Q: What does r2SCAN+rVV10 give for hexagonal Ca₆NiBi₂ [P6̄2m, hexagonal]?
A: The average atomic basin volume of calcium from Bader analysis is 17.4 Å³, the average atomic basin volume of nickel from Bader analysis is 55.6 Å³ and the average atomic basin volume of bismuth from Bader analysis is 56.9 Å³.

Q: What does r2SCAN+rVV10 give for monoclinic In₂Ge₃Br₈ [C2/m, monoclinic]?
A: The average atomic basin volume of indium from Bader analysis is 32.2 Å³, the average atomic basin volume of germanium from Bader analysis is 17.9 Å³ and the average atomic basin volume of bromine from Bader analysis is 37.1 Å³.

Task: estimate the r2SCAN+rVV10 result for Rb2BiPuTe4 [P2/m].
Answer: b-axis hole effective mass 0.22 m₀ and effective hole mass along the crystallographic c axis 28 m₀

Task: estimate the DFT-r2SCAN result for trigonal NaLiSiF₆ [P312, trigonal].
Answer: electron effective mass m* 0.62 m₀

Q: What does r2SCAN+rVV10 give for tetragonal HgBr [I4/mmm, tetragonal]?
A: The average atomic basin volume of mercury from Bader analysis is 27.4 Å³ and the average atomic basin volume of bromine from Bader analysis is 32.3 Å³.

Q: What does DFT-r2SCAN give for rhombohedral Co₃Ni₂ [R3̄m, rhombohedral]?
A: The saturation magnetization is 1.52 T and the spin polarisation P(EF) is -70 %.
Experiment gives Ni0.4Co0.6 (alloy, fcc, Fm-3m) a saturation magnetisation of 1.4 T.

Task: estimate the DFT-r2SCAN result for triclinic KCu₂AsS₃ [P1̄, triclinic].
Answer: As 4p orbital occupancy per atom 2.9, S 3p orbital occupancy per atom 4.8 and occupied S 3p band centre relative to the VBM -3.82 eV

Task: estimate the r2SCAN+rVV10 result for rhombohedral BaZrBi₂ [R3̄m, rhombohedral].
Answer: imaginary part of the interband dielectric function at 0.5 eV 6.5, imaginary part of the interband dielectric function at 0.75 eV 23, imaginary part of the interband dielectric function at 1 eV 24, imaginary part of the interband dielectric function at 1.25 eV 20, imaginary part of the interband dielectric function at 1.5 eV 16 and imaginary part of the interband dielectric function at 2 eV 9.4

Task: estimate the DFT-HSE06 result for monoclinic Cr₂ZrTe₄ [C2/m, monoclinic].
Answer: theoretical band gap Eg 0.00 eV

Task: estimate the DFT-r2SCAN result for Ti6NSe2 [C2/m].
Answer: Ti 3d orbital occupancy per atom 2.9, occupied Ti 3d band centre relative to EF -1.77 eV, N 2p orbital occupancy per atom 4.2, occupied N 2p band centre relative to EF -5.33 eV, Se 4p orbital occupancy per atom 4.5 and occupied Se 4p band centre relative to EF -5.97 eV

Q: What does DFT-r2SCAN give for orthorhombic DyPt₂Si [Pnma, orthorhombic]?
A: The elastic stiffness C11 is 243 GPa, the elastic stiffness C12 is 132 GPa, the elastic stiffness C13 is 109 GPa, the elastic stiffness C22 is 340 GPa, the elastic stiffness C23 is 112 GPa and the elastic stiffness C33 is 196 GPa.

Task: estimate the DFT-r2SCAN result for tetragonal ZrTi₄Ni [P4/mmm, tetragonal].
Answer: wavelength of the dip in reflectivity 450 nm and dip reflectance 46 %

Task: estimate the DFT-HSE06 result for triclinic C₆H₁₀Cl₂N₂O [P1̄, triclinic].
Answer: theoretical lowest direct bandgap 4.62 eV and bandgap calculated with spin–orbit coupling (SOC) 4.58 eV

Q: What does DFT-r2SCAN give for monoclinic Ru₂Sb₃As [Pm, monoclinic]?
A: The As 4s orbital occupancy per atom is 1.7, the occupied As 4s band centre relative to the VBM is -11.02 eV, the As 4p orbital occupancy per atom is 3.3 and the occupied As 4p band centre relative to the VBM is -3.34 eV.

Q: What does DFT-r2SCAN give for monoclinic LaAs₂P₃ [P2₁/m, monoclinic]?
A: The 5d-projected local density of states at the Fermi level per eV per lanthanum atom is 0.040, the 4f-projected local density of states at the Fermi level per eV per lanthanum atom is 0.017, the 4s-projected local density of states at the Fermi level per eV per arsenic atom is 0.001, the 4p-projected local density of states at the Fermi level per eV per arsenic atom is 0.072 and the 3p-projected local density of states at the Fermi level per eV per phosphorus atom is 0.019.

Q: What does DFT-r2SCAN give for tetragonal TiP₂ [I4/mcm, tetragonal]?
A: The mean Bader charge on titanium atoms is 1.55 e and the mean Bader charge on phosphorus atoms is -0.78 e.

Q: What does DFT-r2SCAN give for ScGa6Al [P4/mmm]?
A: The distance between the nearest gallium and aluminum atoms is 2.82 Å, the Ga–Ga nearest-neighbor distance is 2.85 Å and the distance between the nearest scandium and gallium atoms is 2.92 Å.

Q: What does r2SCAN+U give for monoclinic CeMo₂SbO₉ [C2/c, monoclinic]?
A: The band gap pressure coefficient is -124 meV/GPa, the theoretical V(dE_g/dV) is 5.31 eV, the theoretical rate of change of the minimum vertical gap with the natural logarithm of volume is 5.26 eV, the log-log slope of magnetic moment versus volume is -0.05 and the K is 42.8 GPa.

Task: estimate the DFT-r2SCAN result for Cu3Ti2Ta2O12 [C2/m].
Answer: electron effective mass m* 1.80 m₀

Task: estimate the DFT-r2SCAN result for tetragonal La₆SnBi [P4/mmm, tetragonal].
Answer: modulus of rigidity (G) 23.6 GPa, Young's modulus 60.3 GPa, Poisson coefficient 0.28, mass per unit volume 7.46 g/cm3, K 44.9 GPa and universal anisotropy index (5G_V/GR + KV/KR − 6) 0.44

Q: What does r2SCAN+rVV10 give for orthorhombic MnSAt [Pmmn, orthorhombic]?
A: The 3d-projected local density of states at the Fermi level per eV per manganese atom is 0.37, the 3p-projected local density of states at the Fermi level per eV per sulfur atom is 0.36 and the 6p-projected local density of states at the Fermi level per eV per astatine atom is 0.53.

Task: estimate the DFT-HSE06 result for orthorhombic GeSe₂ [Fdd2, orthorhombic].
Answer: theoretical band gap Eg 2.48 eV
As measured, GeSe2 (amorphous) has an optical gap of 2.2 eV (optical absorption).

Task: estimate the r2SCAN shifted to the HSE06 gap+SOC result for tetragonal Ti₂Ni₂AlBi [I4̄2d, tetragonal].
Answer: refractive index in the long-wavelength limit 4.79, optical permittivity ε_opt 22.9, refractive index at 589 nm 4.56, birefringence Δn at long wavelengths 0.029, 589 nm birefringence 0.450 and photon energy at which the direct absorption coefficient reaches 1 μm⁻¹ 1.00 eV

Task: estimate the r2SCAN+rVV10 result for monoclinic La₄SnBi₂Se [P2/m, monoclinic].
Answer: distance between the nearest lanthanum and selenium atoms 3.19 Å, distance between the nearest lanthanum and tin atoms 3.20 Å and distance between the nearest lanthanum and bismuth atoms 3.27 Å